According to r2SCAN+U, orthorhombic zinc metatitanate in Imma has a volume of 11 Å³ per atom.